Sc3 Si1 Te2 (space group No. 12) | DFT (r2SCAN) | minimum interatomic distance 2.704 Å
MgAg₂GaF₇ weberite, fluorine-site oxygen (next to 1 Ga), substituted fraction x = 1/28 | hybrid DFT (HSE06) | calculated maximum gap around the Fermi energy 1.767 eV | calculated occupied-unoccupied gap 1.595 eV | total spin moment per cell 1 Bohr magnetons | maximum local spin moment 0.455 Bohr magnetons
Cl4 Cs1 H2 Rb1 (100) surface (space group No. 97), 14.3 Å thick film | HISS+SOC | VBM depth below vacuum 8.21 eV
D019 WCo₃ (space group No. 194), cobalt-site vanadium, substituted fraction x = 1/18 | DFT (r2SCAN) (remark: doubtful: it includes the strain energy of another functional's geometry) | substitution energy E_sub 0.24 eV
Cu1 Ge1 Zr1 (space group No. 62), zirconium-site titanium, substituted fraction x = 1/8 | r²SCAN+SOC (remark: doubtful: it includes the strain energy of another functional's geometry) | substitution energy E_sub 0.68 eV
C2 Si1 Ti1 (010) surface (space group No. 26), 11.9 Å thick film | hybrid DFT (HSE06) | calculated lowest direct bandgap 1.100 eV
As1 Ga1 In1 N1 (space group No. 8) | DFT (PBEsol) | volume per atom 18.7 A^3/atom
La3IrPt2 (space group C2/m), (100) surface, 6.9 Å film | DFT (r2SCAN) (remark: doubtful) | DOS within ~0.2 eV of EF 0.605 states/eV per atom
P1 Pd2 Sn1 (100) surface (space group No. 62), 13.8 Å thick film | hybrid DFT (HSE06) | DOS within ~0.2 eV of EF 0.308 states/eV per atom
Ga1 N4 Sc3 (space group No. 12), gallium-site tin, substituted fraction x = 1/4 | SevenNet-l3i5 (machine-learned potential) | substitution energy E_sub 0.82 eV
Al1 Co1 Cr2 Y2 (space group No. 12) | PET-OMat-S (machine-learned potential) | volume per atom 17.9 A^3/atom
Ge7 Ti4 Zn1 (space group No. 119) | DFT (r2SCAN) | DOS within ~0.4 eV of EF 0.372 states/eV per atom
VMnFeGa (space group F-43m), (110) surface, 8.0 Å film | DFT (r2SCAN) (remark: doubtful) | magnetization M 1.01 μB/atom
ZrS2, Se substituting for S in a sheet, 5.56% Se | HISS | VBM depth below vacuum 7.49 eV
Ti2Cd (space group C2/m) | optB88-vdW | DOS within ~0.4 eV of EF 0.790 states/eV per atom
open-framework Si (Si24) (space group Cmcm), Na substituting for Si (site 2 of 3), 1 in 36 | DFT (r2SCAN) | total spin moment per cell 1 Bohr magnetons | maximum local spin moment 0.238 Bohr magnetons
Ca3 Zn1 (100) surface (space group No. 62), 3.9 Å thick film | DFT (r2SCAN) | DOS within ~0.2 eV of EF 0.751 states/eV per atom
Cu2 F6 Ti1 (space group No. 162) | hybrid DFT (HSE06) | volume per atom 12.3 A^3/atom
O6 Pt2 Rh1 Zn1 (space group No. 65), platinum-site palladium, substituted fraction x = 1/6 | PET-OMat-S (machine-learned potential) | substitution energy E_sub 0.22 eV
CaIn2Zn4 (space group I4/mmm) | DFT (r2SCAN) (remark: doubtful) | DOS within ~0.4 eV of EF 0.347 states/eV per atom
Al1 Ba1 Ga3 O7 (space group No. 173) | DFT (PBEsol) | compression modulus 146 GPa
As1 S1 Zr1 (100) surface (space group No. 71), 7.2 Å thick film | DFT (PBEsol) | DOS within ~0.2 eV of EF 0.245 states/eV per atom
SrCaCu4O6 (space group Pmm2) | vdW-DF2 | optical reflectivity at a wavelength of 589 nm 20.39 % | n at 589 nm 1.639 | 589 nm extinction coefficient 1.127 | n at 193 nm 1.528 | 193 nm extinction coefficient 1.077
Cu5In (space group P-62m) | DFT (PBEsol) | calculated band-gap energy 0.00 eV